Computed values

At the r2SCAN meta-GGA level, H$_2$PoSr$_2$ [#139] shows a valence-band separation E$_{v1}$ − E$_{v2}$ of 0.72 eV.

According to r2SCAN meta-GGA, Ag10Ge3S11 [P-1] has a valence-band separation E$_{v1}$ − E$_{v2}$ of 0.00 eV.

At the r²SCAN+rVV10 level, IP$_7$Sr$_2$ [#198] shows a valence-band separation E$_{v1}$ − E$_{v2}$ of 0.00 eV.

At the r2SCAN meta-GGA level, Sr2HoNbO6 [P21/c] shows a valence-band separation E$_{v1}$ − E$_{v2}$ of 0.00 eV.

According to r2SCAN meta-GGA, GeO$_8$SrV$_2$ [#147] has a valence-band separation E$_{v1}$ − E$_{v2}$ of 0.00 eV.

According to r2SCAN meta-GGA, the lanthanum indium rhodium oxide La$_2$InRhO$_6$ [#14] has a valence-band separation E$_{v1}$ − E$_{v2}$ of 0.00 eV.

According to r²SCAN+rVV10, C24H22N8O8Zn [P-1] has a valence-band separation E$_{v1}$ − E$_{v2}$ of 0.20 eV.

At the r2SCAN meta-GGA level, Cs$_2$F$_4$O$_2$Ru [#12] shows a valence-band separation E$_{v1}$ − E$_{v2}$ of 1.62 eV.

At the r2SCAN meta-GGA level, Cs3BeF5 [I4/mcm] shows a valence-band separation E$_{v1}$ − E$_{v2}$ of 0.00 eV.

At the r²SCAN+U level, CaCoNpO6 [P-31c] shows a valence-band separation E$_{v1}$ − E$_{v2}$ of 0.00 eV.

According to r2SCAN meta-GGA, YNbO2(SeO3)2 [Cmce] has a valence-band separation E$_{v1}$ − E$_{v2}$ of 0.00 eV.

According to r2SCAN meta-GGA, ordered LiTa$_{0.5}$Nb$_{0.5}$Se$_2$ [#187] has a valence-band separation E$_{v1}$ − E$_{v2}$ of 0.55 eV.